DFT results

Crystal, System, Theory, Density of states within about 0.2 eV of the Fermi energy [states/eV per atom]
Mo2CoB2, "(100)-oriented film, thickness ~11 Å, Ni replacing the outermost Co atoms", PBEsol, 0.655